bare Cu2O(111), ordered monolayer of the sulfonic acid C12H26O3S (R-SO3H → RSO3* + H*, R = dodecyl, H* on a surface anion), 3.23 molecules per nm², 1 per cell by rev-vdW-DF2 (remark: this kind of calculation missed its lab check; such changes were mostly too negative; a non-stoichiometric surface may be more stable; includes a rearrangement of the surface) => change in work function on coating (the step in the vacuum level, with no band bending) -0.98 eV